A neutral vacant cobalt site in rhombohedral cobalt nickel silicide CoNiSi₄ (No. 166) (24-atom simulation cell) was studied in DFT-PBEsol, where its average outward relaxation of the first-neighbor shell around the defect equals -0.044 Å and its maximum displacement of a host atom from its unrelaxed position equals 0.121 Å.
A neutral vacant arsenic site (site 2 of 2) in tetragonal ordered AlP₀.₅As₀.₅ (No. 115) (24-atom simulation cell) was studied in DFT-PBEsol, where its average outward relaxation of the first-neighbor shell around the defect equals -0.176 Å and its maximum displacement of a host atom from its unrelaxed position equals 0.894 Å.
Within DFT-PBEsol, neutral antisite selenium on the tin sublattice in rhombohedral lead tin selenide PbSnSe₂ (No. 166) (28-atom simulation cell) is found to have an average outward relaxation of the first-neighbor shell around the defect of 0.002 Å and a maximum displacement of a host atom from its unrelaxed position of 0.271 Å.
Within DFT-PBEsol, a neutral vacant oxygen site in monoclinic tantalum oxide Ta₆O (No. 12) (28-atom simulation cell) is found to have an average outward relaxation of the first-neighbor shell around the defect of -0.069 Å and a maximum displacement of a host atom from its unrelaxed position of 0.292 Å.